When Ca2PtRhO6 (space group P2_1/c) is calculated with DFT-r2SCAN, the calculated band gap is 0.27 eV.